Calculated properties

crystal; symmetry; theory; remark; mixing energy relative to SrP3 and SrAs3 in the C2/m structure [meV/atom]
monoclinic Sr2As3P3; Cm; HSE06; doubtful: it includes the strain energy of another functional's geometry; 35.31